{"formula": "CF₂ adsorbed at the bare (1̄11) face of monoclinic HfO₂", "case": "associative (non-dissociative) adsorption at 0.76 nm⁻²", "xc": "r2SCAN+rVV10", "remark": "at best metastable, as a reacted form is lower in r2SCAN+rVV10", "shortest C_ads–Hf_surf bond distance [Å]": 2.23, "shortest C_ads–O_surf bond distance [Å]": 1.39, "largest C-F bond length change upon adsorption [Å]": 0.069}